First-principles data

Formula	Case	Method	Remark	Thermochemical threshold Eth(0 K) [eV]
electron-attachment-induced NC4H8 loss from gas-phase InCl2(NC4H8) giving InCl2⁻	ligand: pyrrolidino	ωB97M-V//ωB97X-D3(BJ)	not checked against measurements	-0.99
dissociative electron attachment to gas-phase Ni(PF3)3 forming PF3⁻ and Ni(PF3)2	-	ωB97M-V//ωB97X-D3(BJ)	not checked against measurements	1.82
gas-phase electron-impact dissociative ionization e + RhF4 → RhF3⁺ + F + 2e	-	r2SCAN-D4//ωB97X-D3(BJ)	not checked against measurements; a ground state's spin is unsure	14.62
EI fragmentation CHF2CF2 + e⁻ → [CF2]⁺ + CHF2 + 2e⁻ (gas phase)	parent molecule: 1,1,2,2-tetrafluoroethyl radical	PBE0-D3(BJ)//ωB97X-D3(BJ)	not checked against measurements	13.63
electron-attachment-induced CF3 loss from gas-phase CF3OCF3 giving CF3O⁻	parent molecule: bis(trifluoromethyl) ether	r2SCAN-D4//ωB97X-D3(BJ)	not checked against measurements	-0.15
ionizing electron–molecule collision e + Pd(OH) → OH + Pd⁺ + 2e in the gas phase	-	CCSD(T)//ωB97X-D3(BJ)	not checked against measurements	10.57
WF4Cl + F⁺ + 2e⁻ channel in the electron ionization of gas-phase WF5Cl	-	PBE0-D3(BJ)//ωB97X-D3(BJ)	not checked against measurements	22.02
electron-attachment-induced fragmentation of vapor-phase InCl2Br into InClBr⁻ and neutral Cl	-	r2SCAN-D4//ωB97X-D3(BJ)	not checked against measurements	0.39